Q: What does rev-vdW-DF2 give for SnBiO2Br in I4mm?
A: The hole conductivity effective mass (directional harmonic mean) is 1.204 m_0, the Voigt–Reuss–Hill shear modulus is 25.32 GPa, the Young's modulus E in the Hill approximation is 63.16 GPa, the elastic stiffness coefficient c11 is 104.5 GPa and the elastic stiffness coefficient c12 is 66.94 GPa.

Q: What does PBEsol give for Au2SbTe in P-6m2 (remark: without LO-TO splitting)?
A: The highest phonon wavenumber at q = 0 (without LO–TO splitting) is 153 cm-1.

Q: What does MACE-MPA-0 (machine-learned potential) give for chalcopyrite ZnGeP2 in I-42d (under biaxial strain of +3.6% in the (001) plane)?
A: The strain energy is 14.28 meV atom⁻¹ and the mean in-plane stress (negative in compression) is 3.045 GPa.

Q: What does HSE06 give for Pt2CuGe in Cmmm?
A: The average DOS within approximately ±0.2 eV of the Fermi level is 0.316 states/eV per atom and the mean Fermi speed is 6.528 10⁵ m/s.

Task: estimate the vdW-DF-cx result for herzenbergite (SnS) (under biaxial strain of -2.4% in the (010) plane) (remark: doubtful: it relaxed to a cell whose proportions differ from the given one's by over 8%).
Answer: strain energy 6.131 meV atom⁻¹ and mean in-plane stress (negative in compression) -1.820 GPa

Q: What does PBEsol+D3 give for In3Al3P5As in Cm?
A: The me* is 0.26 m_0.

Q: What does r2SCAN+SOC give for LaYTl2Te4 in P2/m?
A: The V/N is 36.5 Å³ per atom.

Q: What does r2SCAN give for MgHfN2 in R-3m (-1% uniaxial strain along [0001])?
A: The average strain perpendicular to the loading direction is 0.124 %.

Q: What does PBEsol give for MnCoSi4 in P4/mmm?
A: The Debye temperature (elastic) is 648.4 K.

Q: What does LAK give for In2AsN in P4/mmm?
A: The theoretical bandgap energy is 0.00 eV.

Task: estimate the HSE06 result for Ba2AuInO4 in P4/mmm (remark: doubtful: it includes the strain energy of another functional's geometry).
Answer: formation enthalpy -1.95 eV per atom

Q: What does rVV10 give for TiSnPtS6 in P3m1 (constrained to the TiSnPtSe6 lattice)?
A: The theoretical minimum vertical band gap is 0.327 eV.

Q: What does HSE06 give for Ti3RuRh2 in P4/mmm?
A: The formation enthalpy is -0.92 eV per atom.

Task: estimate the DD-r2SCANH result for MgSnF6 in Fm-3m.
Answer: theoretical bandgap energy 12.19 eV

Q: What does PBEsol give for BaSrLa4Mg2O10 in I422 (remark: doubtful)?
A: The hole conductivity effective mass (directional harmonic mean) is 1.013 m_0.

Q: What does rVV10 give for Cu2CrBr6 in R-3?
A: The formation enthalpy is -0.75 eV per atom.